Calculated properties

Crystal, Space group, System, Method, Remark, Result
the transition state of the gas-phase ligand exchange ReF6 + AlCl3 → ReClF5 + AlCl2F, -, "doublet path, step 1 of 2", ωB97X-D3(BJ), -, scissile Re–F bond distance 1.97 Å; Re–F Mayer BO (bond cleaved in the reaction) 0.58; scissile Al–Cl bond distance 2.12 Å; Al–Cl Mayer BO (bond cleaved in the reaction) 1.02; rhenium–chlorine distance for the bond that the reaction forms 3.27 Å; Mayer bond index of the Re-Cl bond that the reaction creates 0.23
the reaction Al(Me-amd)(CH3)2* → Al(Me-amd)(CH3)* + CH3* on Al-terminated NiAl(100), -, "Me-amd: N,N'-dimethylacetamidinate", harmonic transition-state theory on RPBE//rev-vdW-DF2, "close to its periodic image, so may depend on the cell's size", "log10(k1/s⁻¹), forward step, T = 200 °C 7.8; log10(k1/s⁻¹), forward step, T = 300 °C 8.7; log10(k1/s⁻¹), forward step, T = 400 °C 9.4; log10(k_rev/s⁻¹) at 300 °C, per site at unit coverages 0.8; log10 of the reactive sticking coefficient at 300 °C -4.4"
third transition state in the aqueous oxidation of the Si-Si bond of SiF3-SiH2SiH3 (a cluster model of silicon) by HO2⁻, -, "3 further explicit waters, etchant at 1 mol/L, multistep oxidation; at this point: Si-O breaks", ωB97M-V/SMD//B3LYP-D4, -, Wiberg bond index of the Si–Si bond to the leaving group 0.82; q_IAO(central Si) 1.65 e; net atomic charge of the leaving Si from IAO population analysis 0.10 e
MgO, Fm-3m, "Hg on Mg's site, charge -1, spin 1/2, about Oh symmetry, nucleus: Mg with 6 O at 2.08 to 2.10 Å, 5.95 Å from the atom with the most spin, mean of 12 alike", DD-PBE0 on HSE06 geometries, the isotropic part lacks core polarization, A_iso(²⁵Mg) -0.66 MHz; anisotropic ²⁵Mg hyperfine coupling constant b (A∥ = a + 2b) -0.02 MHz
"nitrogen-modified NiSi(010) (initially bare, 7.1 adsorbed N/nm², Pnma indexing with b as the smallest lattice constant)", -, 1.13 nm² cell, RPBE//r2SCAN+rVV10, "a rebuilt layer, which a real surface needn't reach; the starting surface has a lower form", "electron work function 4.56 eV; modification-induced work function change, ΔΦ 0.01 eV"
gas-phase dissociative ionization e⁻ + Hf(allyl)(NMe2)3 → Hf(NMe2)3⁺ + allyl + 2 e⁻, -, -, ωB97M-V//ωB97X-D3(BJ), not checked against measurements, thermochemical threshold at 0 K 8.30 eV
a-In-Zn-O (cation ratio In:Zn = 2:1), -, "In atom (bonded to 5 O; to 6 O without the defect; 2.57 Å from the defect) at interstitial H (charge +1; as a hydroxyl; nearest metals Zn at 2.5 Å, In at 2.6 Å, In at 2.7 Å, In at 3.1 Å and Zn at 3.1 Å)", HSE06 on r2SCAN geometries, "such values missed their lab check, which had only other elements; a learned potential made the glass; includes a lasting rearrangement of the glass", ¹¹⁵In NMR quadrupolar coupling parameter C_Q -197 MHz
(0001) face of beta-Si3N4 carrying 6.0 NH2 sites and 6.0 NH sites per nm², -, "band of the antisymmetric Si-N stretch of NH bonded to two Si (one mode per cell) at the reacting site after the step N-H* + MoF6 → N-MoF5* + HF, 1.5 nm² cell", r2SCAN+rVV10, "such values missed their lab check in r2SCAN+rVV10; other bonds also changed, which the equation doesn't show; the product may have lower forms; less sure, as it couples to atoms that were held", ν̃_harm 942 1/cm